DFT results

| Formula | Symmetry | Theory | Result |
|---|---|---|---|
| tetragonal magnesium iron titanium oxide (MgFeTiO₄) | P4₁ | r2SCAN+U shifted to the HSE06 gap | refractive index at 589 nm (across c) 2.20; refractive index at 589 nm (along c) 2.21 |
| tetragonal Ag₂SrBaS₂F₂ | P4mm | r²SCAN | electrons per atom (filled shells, Ag 4d) 9.9; band centre from the valence band top (filled shells, Ag 4d) -3.43 eV; electrons per atom (filled shells, Ba 5p) 6.0; band centre from the valence band top (filled shells, Ba 5p) -12.10 eV; electrons per atom (filled shells, S 3p) 5.2; band centre from the valence band top (filled shells, S 3p) -2.20 eV |
| triclinic C₁₅H₁₇F₂NO | P-1 | r2SCAN+rVV10 | electron density of states mass 5.1 m_e; effective density of conduction states at 300 K 2.9e+20 per cm³; distance to the next conduction band 0.17 eV; hole mass 6.5 m_e; hole density of states mass 5.4 m_e; effective density of valence states at 300 K 3.1e+20 per cm³ |
| orthorhombic cesium magnesium plutonium fluoride (CsMgPuF₆) | Imma | r²SCAN | energy above hull 49 meV/atom; cohesive energy 4.97 eV/atom; density 5.63 g/cm³; formation energy with spin-orbit coupling -3.746 eV/atom |